Simulation summary

B3LYP run on AsO15Zn16 in Cm, monoclinic finished: magnetization M = 0.0 μB per atom
PBE0 run on scheelite-type hafnium germanate finished: magnetization M = 0.0 μB per atom
r²SCAN run on ZrSbSe in Pnma finished: magnetization M = 0.0 μB per atom
r²SCAN run on GaNiSn in F-43m, cubic finished: magnetization M = 0.0 μB per atom
r²SCAN run on LiN3Ti2 in Immm, orthorhombic finished: magnetization M = 0.0 μB per atom
r2SCAN+rVV10 run on Ba2GeSe4 in P21/m finished: magnetization M = 0.0 μB per atom
r²SCAN run on B6C3Ce2Th in R-3m, rhombohedral finished: magnetization M = 0.0 μB per atom
r²SCAN run on PbBe35(CN2)36 in I-42m finished: magnetization M = 0.0 μB per atom
r²SCAN run on BBaF2GaO3 in P63/m, hexagonal finished: magnetization M = 0.0 μB per atom
r²SCAN run on AlCu4Sc in Cmmm, orthorhombic finished: magnetization M = 0.0 μB per atom
r²SCAN run on DyNiSn in Pnma, orthorhombic (remark: 4f moments left out) finished: magnetization M = 0.0 μB per atom
r²SCAN run on InLa2N in Cmcm, orthorhombic finished: magnetization M = 0.0 μB per atom